Q: What does LDA+U give for ordered PbHf$_{0.5}$Ti$_{0.5}$O$_3$ (P4/mmm, tetragonal)?
A: The calculated electronic band gap is 2.1 eV.

Q: What does GGA-PBEsol give for IrPd$_2$PtSi$_4$ (Pm, monoclinic)?
A: The density is 10.18 g/cc, the mean distance to the closest neighbouring atom is 2.415 Å, the length of lattice vector a is 5.505 Å, the lattice constant b is 3.512 Å, the unit cell dimension c is 6.014 Å and the conventional unit-cell parameter β is 90.42 degrees.

Q: What does SevenNet-0 (machine-learned potential) give for Ga6AsN5 (P31m)?
A: The isotropic shear modulus μ (Hill approximation) is 45.53 GPa, the Hill Young's modulus E$_H$ is 119.7 GPa, the elastic stiffness c11 is 159.9 GPa, the elastic stiffness c12 is 75.13 GPa, the elastic stiffness c13 is 73.89 GPa and the elastic stiffness c33 is 207.4 GPa.

Q: What does MACE-MPA-0 (machine-learned potential) give for CGe$_3$Si$_3$Sn (Cm, monoclinic) (ε$_{biax}$ = -1.5% in the (001) plane)?
A: The E(ε) − E(0) is 2.261 meV atom⁻¹ and the mean in-plane stress σ$_∥$ (positive = tensile) is -1.263 GPa.

Q: What does PBE+D3(BJ) give for 1T-HfS2 (P-3m1) (-2% uniaxial strain along [1-100])?
A: The electron effective mass is 0.49 m_0.

Task: estimate the PET-OMat-S (machine-learned potential) result for Nb3Ni3SnGeSi2 (Pm).
Answer: isotropic shear modulus μ (Hill approximation) 53.17 GPa, Hill Young's modulus E$_H$ 142.6 GPa, Poisson's ratio (Voigt–Reuss–Hill average) 0.341, speed of sound (longitudinal, polycrystalline) 5.472 km s⁻¹, transverse sound velocity v$_t$ of the polycrystalline aggregate 2.689 km s⁻¹ and Debye temperature (elastic) 357.8 K

Task: estimate the r²SCAN result for HLi$_4$N (I4$_1$/a, tetragonal) (ε$_{biax}$ = +2% in the (100) plane).
Answer: lowest optical phonon frequency at Γ (imaginary shown as negative) 171.1 cm-1, ⟨ε$_∞$⟩ 4.622 and orientationally averaged refractive index in the long-wavelength limit 2.150

Task: estimate the r²SCAN result for CsRbSiBrI5 (Imm2) (+1.6% biaxial strain in the (001) plane).
Answer: length of lattice vector a 8.198 Å, lattice constant b 8.250 Å, unit cell dimension c 11.08 Å, density 4.257 g/cc, mean distance to the closest neighbouring atom 2.924 Å and shortest Rb–X distance (X in the first shell) 4.009 Å

Task: estimate the PET-MAD-S 1.6 (machine-learned potential) result for Br$_6$CdPbRb$_2$ (P4/mmm, tetragonal).
Answer: isotropic shear modulus μ (Hill approximation) 9.68 GPa, Hill Young's modulus E$_H$ 25.31 GPa, elastic stiffness c11 49.71 GPa, elastic stiffness c12 8.33 GPa, elastic stiffness c13 8.12 GPa and elastic stiffness c33 48.15 GPa

Q: What does r²SCAN give for zinc blende CdS (F$\bar{4}$3m, cubic)?
A: The bulk modulus K is 61 GPa.
As measured, CdS (wurtzite, P63mc) has a bulk modulus of 62.6 GPa.

Task: estimate the GGA-PBE result for C$_5$Si$_3$W$_2$ (R3m, rhombohedral) (uniaxial [0001] strain of +2%).
Answer: density of states within about 0.2 eV of the Fermi energy 0.270 states/eV per atom

Q: What does GGA-PBEsol give for MoSi$_6$W$_2$ (C222, orthorhombic) (ε$_{biax}$ = -2% in the (001) plane) (remark: without LO-TO splitting)?
A: The highest optical phonon frequency at Γ is 442 cm-1.

Q: What does GGA-PBEsol give for ordered Ge$_{0.5}$Si$_{0.5}$O$_2$ (C2, monoclinic) (ε$_{biax}$ = -1% in the (001) plane)?
A: The maximum first-shell Si–neighbour separation r$_{max}$ is 1.634 Å and the perpendicular strain ε$_⊥$ along the (001) normal is 0.255 %.

Q: What does GGA-PBE give for SrBaH4 (P4/mmm) (remark: without LO-TO splitting)?
A: The highest optical phonon frequency at Γ is 956 cm-1.

Q: What does GGA-PBEsol give for TiN (Fm-3m) (on the lattice of ZrN)?
A: The mean distance to the closest neighbouring atom is 2.272 Å and the avg. NN distance at the Ti site (6 neighbors) is 2.272 Å.

Q: What does GGA-PBEsol give for OSZr (P$\bar{4}$m2, tetragonal) (P = 5 GPa) (remark: doubtful)?
A: The unit cell dimension c is 7.116 Å.

Q: What does PET-OMat-S (machine-learned potential) give for ordered Mg$_2$BiBr$_{0.5}$Cl$_{0.5}$ (P2/m, monoclinic) (remark: doubtful: the cells may differ in a second way, such as a distortion that only some of them made, so their differences needn't come from the stated change)?
A: The average volume per atom is 34 A^3/atom.

Q: What does SCAN give for CuMnSb (I$\bar{4}$m2, tetragonal) (remark: doubtful: it includes the strain energy of another functional's geometry)?
A: The formation energy per atom is -0.1 eV atom⁻¹.

Task: estimate the SevenNet-l3i5 (machine-learned potential) result for AlLaO$_6$ScY (I$\bar{4}$, tetragonal).
Answer: average volume per atom 12 A^3/atom

Q: What does r²SCAN give for cubic Laves phase Ru$_2$Th?
A: The calculated electronic band gap is 0.0 eV.
In the lab, it shows a band gap of 0 eV (a metal, no gap).

Task: estimate the HSE06@PBE result for AlGa$_5$N$_6$ (P3m1, trigonal) (ε$_{biax}$ = -2.4% in the (0001) plane).
Answer: calculated electronic band gap 3.6 eV

Q: What does SCAN give for Ba$_3$O$_9$Ti$_2$Zr (P4mm, tetragonal) (ε$_{biax}$ = -2% in the (001) plane)?
A: The E(ε) − E(0) is 9.731 meV atom⁻¹ and the mean in-plane stress σ$_∥$ (positive = tensile) is -5.596 GPa.

Q: What does PET-MAD-S 1.6 (machine-learned potential) give for monoclinic Li$_2$O$_3$Zr?
A: The average volume per atom is 10 A^3/atom.

Task: estimate the GGA-PBE result for GeSb (P6$_3$/mmc, hexagonal).
Answer: formation energy per atom 0.2 eV atom⁻¹